Simulation summary

Crystal & Space group & System & Functional & Remark & Substitution energy [eV] \\
\hline
orthorhombic CoMnO4 & Imma & point defect Cr_Mn, 1 of 4 replaced & GGA-PBEsol & - & -0.31 \\
orthorhombic Sn3Nb10Ta2As & Pmmm & point defect Ga_Sn (next to 12 Nb), 1 of 6 replaced & r²SCAN+SOC & doubtful: it includes the strain energy of another functional's geometry & 0.11 \\
monoclinic Al6CuNi3Pt2 & Cm & point defect Ga_Pt (next to 8 Al, 1 Cu, 4 Ni and 1 Pt), 1 of 6 replaced & r²SCAN+rVV10 & - & 2.58 \\
monoclinic Nb3Ti3Ge4 & C2 & point defect Si_Ge (site 1 of 3), 1 of 12 replaced & MACE-MPA-0 (machine-learned potential) & - & -0.29 \\
Nb5Si3 & P63/mcm & Cd substituting for Nb (8-fold site), 1 in 20 & r²SCAN+rVV10 & - & 2.79 \\
triclinic PtSi4P4 & P1 & point defect Ga_Si (site 4 of 4), 1 of 16 replaced & PET-MAD-S 1.6 (machine-learned potential) & - & -0.60 \\
triclinic BiTaO4 (bismuth tantalate) & P-1 & point defect Nb_Ta (site 1 of 2), 1 of 4 replaced & GGA-PBEsol & - & 0.68 \\
Cr3Si-type SnMo3 & - & point defect Cu_Mo, 1 of 24 replaced & HSE & - & 1.32 \\